Calculated properties

Compound  Case  Method  Remark  Result
silylation channel of the gas-phase NiCl2 + SiH2Cl2 reaction leading to Ni(SiHCl2)Cl + HCl  -  transition-state theory with Eckart tunneling on r2SCAN-D4//ωB97X-D3(BJ) (ωB97X-V for some structures)  not checked against measurements; needs a change of spin, so may be far slower; another path, which needs no crossing of spins, may set the rate  log10 k (k in cm³ molecule⁻¹ s⁻¹, 100 °C, singlet path, high-pressure limit) -20.4; log10 k (k in cm³ molecule⁻¹ s⁻¹, 200 °C, singlet path, high-pressure limit) -18.1; log10 k (k in cm³ molecule⁻¹ s⁻¹, 300 °C, singlet path, high-pressure limit) -16.6; log10 k (k in cm³ molecule⁻¹ s⁻¹, 400 °C, singlet path, high-pressure limit) -15.6
gas-phase formation of AlHI2 and CH4 from AlH(CH3)I and HI by protonolysis  -  transition-state theory with Eckart tunneling on CCSD(T)//ωB97X-D3(BJ)  the same calculation in ωB97M-V missed its lab check on rates; its basis overbinds saddles with such heavy atoms, so the barrier is probably too low  log10(k_∞/cm³ molecule⁻¹ s⁻¹) at 100 °C -16.5; log10(k_∞/cm³ molecule⁻¹ s⁻¹) at 200 °C -15.8; log10(k_∞/cm³ molecule⁻¹ s⁻¹) at 300 °C -15.4; log10(k_∞/cm³ molecule⁻¹ s⁻¹) at 400 °C -15.0
the gas-phase oxidative addition WCp2 + HF → WHCp2F  -  transition-state theory with Eckart tunneling on PW6B95-D3(BJ)//ωB97X-D3(BJ)  the same calculation in ωB97M-V missed its lab check on rates; needs a change of spin, so may be far slower; may be far slower at low pressure; a path in another spin may be far faster; strong spin-orbit coupling is left out  log10 of the HPL rate coefficient (cm³ molecule⁻¹ s⁻¹) on the triplet PES at 100 °C -21.1; log10 of the HPL rate coefficient (cm³ molecule⁻¹ s⁻¹) on the triplet PES at 200 °C -19.3; log10 of the HPL rate coefficient (cm³ molecule⁻¹ s⁻¹) on the triplet PES at 300 °C -18.1; log10 of the HPL rate coefficient (cm³ molecule⁻¹ s⁻¹) on the triplet PES at 400 °C -17.2
gas-phase formation of Ti(OH)4 and HBr from Ti(OH)3Br and H2O by protonolysis  -  transition-state theory with Eckart tunneling on CCSD(T)//ωB97X-D3(BJ)  the same calculation in ωB97M-V missed its lab check on rates; its basis overbinds saddles with such heavy atoms, so the barrier is probably too low  log10(k_∞/cm³ molecule⁻¹ s⁻¹) at 100 °C -17.1; log10(k_∞/cm³ molecule⁻¹ s⁻¹) at 200 °C -16.4; log10(k_∞/cm³ molecule⁻¹ s⁻¹) at 300 °C -15.9; log10(k_∞/cm³ molecule⁻¹ s⁻¹) at 400 °C -15.6
gas-phase formation of RuHCl3 and SiH3SiH2Cl from RuCl4 and Si2H6 via ligand exchange  -  transition-state theory with Eckart tunneling on r2SCAN-D4//ωB97X-D3(BJ) (ωB97X-V for some structures)  not checked against measurements; a ground state's spin is unsure; a lower saddle may exist  log10(k_∞/cm³ molecule⁻¹ s⁻¹) at 100 °C -21.6; log10(k_∞/cm³ molecule⁻¹ s⁻¹) at 200 °C -20.0; log10(k_∞/cm³ molecule⁻¹ s⁻¹) at 300 °C -18.9; log10(k_∞/cm³ molecule⁻¹ s⁻¹) at 400 °C -18.1
gas-phase protolysis SiH3N(CH3)2 + (CH3)2NNH2 → SiH2(N(CH3)2)(NHN(CH3)2) + H2  -  transition-state theory with Eckart tunneling on CCSD(T)//ωB97X-D3(BJ)  the same calculation in ωB97M-V missed its lab check on rates  log10(k_∞/cm³ molecule⁻¹ s⁻¹) at 100 °C -36.2; log10(k_∞/cm³ molecule⁻¹ s⁻¹) at 200 °C -32.1; log10(k_∞/cm³ molecule⁻¹ s⁻¹) at 300 °C -29.4; log10(k_∞/cm³ molecule⁻¹ s⁻¹) at 400 °C -27.4
the gas-phase reaction Hf(CH3)2Cp2 + SiH3OSiOSiH3 → Hf(Si(CH3)(OSiH3)2)(CH3)Cp2  second reactant: a molecular model of a twofold Si, which is a silylene; surface modeled: silica  transition-state theory with Eckart tunneling on r2SCAN-D4//ωB97X-D3(BJ)  not checked against measurements; overstated, as the saddle lies below the reactants  log10(k_∞/cm³ molecule⁻¹ s⁻¹) at 100 °C -14.7; log10(k_∞/cm³ molecule⁻¹ s⁻¹) at 200 °C -15.1; log10(k_∞/cm³ molecule⁻¹ s⁻¹) at 300 °C -15.3; log10(k_∞/cm³ molecule⁻¹ s⁻¹) at 400 °C -15.4
gas-phase protolysis NbCp(CO)4 + CH3OH → Nb(CH3O)(CO)4 + CpH  -  transition-state theory with Eckart tunneling on PW6B95-D3(BJ)//ωB97X-D3(BJ)  the same calculation in ωB97M-V missed its lab check on rates  log10(k_∞/cm³ molecule⁻¹ s⁻¹) at 100 °C -32.8; log10(k_∞/cm³ molecule⁻¹ s⁻¹) at 200 °C -29.0; log10(k_∞/cm³ molecule⁻¹ s⁻¹) at 300 °C -26.4; log10(k_∞/cm³ molecule⁻¹ s⁻¹) at 400 °C -24.6
the gas-phase protolysis Al(C2H5)I2 + HI → AlI3 + C2H6  -  transition-state theory with Eckart tunneling on r2SCAN-D4//ωB97X-D3(BJ)  the same calculation in ωB97M-V missed its lab check on rates  log10(k_∞/cm³ molecule⁻¹ s⁻¹) at 100 °C -14.3; log10(k_∞/cm³ molecule⁻¹ s⁻¹) at 200 °C -14.2; log10(k_∞/cm³ molecule⁻¹ s⁻¹) at 300 °C -14.2; log10(k_∞/cm³ molecule⁻¹ s⁻¹) at 400 °C -14.1
the gas-phase protolysis Ru(NH2)2F3 + NH3 → Ru(NH2)3F2 + HF  -  transition-state theory with Eckart tunneling on CCSD(T)//ωB97X-D3(BJ)  the same calculation in ωB97M-V missed its lab check on rates; its basis overbinds saddles with such heavy atoms, so the barrier is probably too low  log10(k_∞/cm³ molecule⁻¹ s⁻¹) at 100 °C -14.3; log10(k_∞/cm³ molecule⁻¹ s⁻¹) at 200 °C -14.1; log10(k_∞/cm³ molecule⁻¹ s⁻¹) at 300 °C -14.0; log10(k_∞/cm³ molecule⁻¹ s⁻¹) at 400 °C -13.8
the gas-phase ligand exchange WO(CH3)3Cl + Al(CH3)3 → WO(CH3)4 + Al(CH3)2Cl  -  transition-state theory with Eckart tunneling on ωB97M-V//ωB97X-D3(BJ)  not checked against measurements; overstated, as the saddle lies below the reactants  log10(k_∞/cm³ molecule⁻¹ s⁻¹) at 100 °C -11.0; log10(k_∞/cm³ molecule⁻¹ s⁻¹) at 200 °C -12.1; log10(k_∞/cm³ molecule⁻¹ s⁻¹) at 300 °C -12.9; log10(k_∞/cm³ molecule⁻¹ s⁻¹) at 400 °C -13.3
the gas-phase silylation Co(CH2CHCH2)(CO)3 + SiHCl3 → Co(SiCl3)(CO)3 + CH3CHCH2  -  transition-state theory with Eckart tunneling on PBE0-D3(BJ)//ωB97X-D3(BJ)  not checked against measurements; part of the path wasn't followed, so the barrier may be higher  log10(k_∞/cm³ molecule⁻¹ s⁻¹) at 100 °C -24.6; log10(k_∞/cm³ molecule⁻¹ s⁻¹) at 200 °C -22.6; log10(k_∞/cm³ molecule⁻¹ s⁻¹) at 300 °C -21.3; log10(k_∞/cm³ molecule⁻¹ s⁻¹) at 400 °C -20.3
the gas-phase oxidative addition Rh(C2H4)(acac) + H2S → RhH(C2H4)(acac)(SH)  acac: acetylacetonate  transition-state theory with Eckart tunneling on ωB97M-V//ωB97X-D3(BJ)  this method missed its lab check on rates; in ωB97M-V at 300 °C it's limited by collisions, so only an upper bound; overstated, as the saddle lies below the reactants; may be far slower at low pressure  log10(k_∞/cm³ molecule⁻¹ s⁻¹) at 100 °C -9.4; log10(k_∞/cm³ molecule⁻¹ s⁻¹) at 200 °C -9.3; log10(k_∞/cm³ molecule⁻¹ s⁻¹) at 300 °C -9.3; log10(k_∞/cm³ molecule⁻¹ s⁻¹) at 400 °C -9.3
the gas-phase protolysis SiH(CH3)2(N(CH3)2) + H2 → SiH2(CH3)(N(CH3)2) + CH4  -  transition-state theory with Eckart tunneling on PBE0-D3(BJ)//ωB97X-D3(BJ)  the same calculation in ωB97M-V missed its lab check on rates  log10(k_∞/cm³ molecule⁻¹ s⁻¹) at 100 °C -47.2; log10(k_∞/cm³ molecule⁻¹ s⁻¹) at 200 °C -40.1; log10(k_∞/cm³ molecule⁻¹ s⁻¹) at 300 °C -35.4; log10(k_∞/cm³ molecule⁻¹ s⁻¹) at 400 °C -32.0
gas-phase formation of MoO2(CH3O)2 and HCl from MoO2(CH3O)Cl and CH3OH by protonolysis  -  transition-state theory with Eckart tunneling on CCSD(T)//ωB97X-D3(BJ)  the same calculation in ωB97M-V missed its lab check on rates; its basis overbinds saddles with such heavy atoms, so the barrier is probably too low  log10(k_∞/cm³ molecule⁻¹ s⁻¹) at 100 °C -18.4; log10(k_∞/cm³ molecule⁻¹ s⁻¹) at 200 °C -17.6; log10(k_∞/cm³ molecule⁻¹ s⁻¹) at 300 °C -17.1; log10(k_∞/cm³ molecule⁻¹ s⁻¹) at 400 °C -16.7
gas-phase formation of NbHI4 and SiHCl2I from NbI5 and SiH2Cl2 via ligand exchange  -  transition-state theory with Eckart tunneling on ωB97M-V//ωB97X-D3(BJ)  not checked against measurements  log10(k_∞/cm³ molecule⁻¹ s⁻¹) at 100 °C -24.7; log10(k_∞/cm³ molecule⁻¹ s⁻¹) at 200 °C -22.8; log10(k_∞/cm³ molecule⁻¹ s⁻¹) at 300 °C -21.6; log10(k_∞/cm³ molecule⁻¹ s⁻¹) at 400 °C -20.7